- SnAsS3 [No. 12]: vdW-DF-cx formation energy -0.30 eV per atom
- TaCo2 [No. 139]: vdW-DF-cx (remark: doubtful: it includes the strain energy of another functional's geometry) formation energy -0.05 eV per atom
- Ir2B3 [No. 194]: PBEsol formation energy -0.16 eV per atom
- C18H14N2O2S2 [No. 14]: SevenNet-0+D3(BJ) (machine-learned potential) formation energy -0.14 eV per atom
- Sc3IrRhPb [No. 139], I4/mmm configuration, 100% heteroatomic pairs: PBEsol formation energy -0.81 eV per atom
- Rb2CoF6 [No. 225]: LDA (remark: doubtful: it includes the strain energy of another functional's geometry) formation energy -2.45 eV per atom
- Pd4NiCuGa2 [No. 123]: PET-OMat-S (machine-learned potential) formation energy -0.44 eV per atom
- ordered Hf0.5Zr0.5W2 [No. 216]: HSE06 formation energy -0.14 eV per atom